{"formula": "LaCoSnN (lanthanum cobalt tin nitride)", "sg": "No. 129", "xc": "PBEsol+DMFT", "highest long-lived on-site d-electron moment in the paramagnetic (PM) phase [μ_B]": 0.422, "max. instantaneous d moment [μ_B]": 1.415, "quasiparticle mass enhancement": 1.653}
{"formula": "TiSiNbGe3", "sg": "No. 5", "xc": "HSE", "density of states within about 0.2 eV of the Fermi energy [states/eV per atom]": 0.255}
{"formula": "InGa7TeSe7", "sg": "No. 1", "case": "neutral Se vacancy (site 5 of 7), 32-site supercell, all Δμ = 0 relative to the elemental phases", "xc": "PET-OMat-S+D3(BJ) (machine-learned potential)", "formation energy E_f [eV]": 2.97}
{"formula": "Sc6Se5S", "sg": "No. 12", "xc": "r2SCAN+D3(BJ)", "volume [Å³/atom]": 19.7}
{"formula": "Sc3PdGe3 (scandium palladium germanide)", "sg": "No. 12", "xc": "MACE-MPA-0 (machine-learned potential)", "ΔEf [eV per atom]": -0.86}
{"formula": "Sc3ZnAl3Ge2 (scandium zinc aluminum germanide)", "sg": "No. 157", "case": "Ge-site Ga, substituted fraction x = 1/6", "xc": "GGA-PBEsol", "density of states within about 0.4 eV of the Fermi energy [states/eV per atom]": 0.490}
{"formula": "Hf3ZrC4 (hafnium zirconium carbide)", "sg": "No. 123", "case": "neutral Zr vacancy, 32-site supercell, all Δμ = 0 relative to the elemental phases", "xc": "r²SCAN", "formation energy E_f [eV]": 9.46}
{"formula": "Hf5ZrN6 (hafnium zirconium nitride)", "sg": "No. 174", "xc": "GGA-PBEsol", "volume [Å³/atom]": 12.6}
{"formula": "Sn4Si4C3Ge5", "sg": "P1", "case": "Sb substituting for Si (site 1 of 4), 1 in 8", "xc": "PET-MAD-S 1.6 (machine-learned potential)", "substitution energy [eV]": 0.41}
{"formula": "Co2AlSi2 (cobalt aluminum silicide)", "sg": "No. 164", "case": "Co-site Li, substituted fraction x = 1/12", "xc": "optB88-vdW", "density of states within about 0.4 eV of the Fermi energy [states/eV per atom]": 0.287}
{"formula": "Zr2SbP", "sg": "P63/mmc", "xc": "SevenNet-l3i5 (machine-learned potential)", "ΔEf [eV per atom]": -1.14}
{"formula": "Sr-Cu-Al compound Sr2Cu3Al6", "sg": "No. 189", "case": "(10-10) facet, 13.4 Å thick film", "xc": "GGA-PBEsol", "surface energy σ [J/m^2]": 0.94}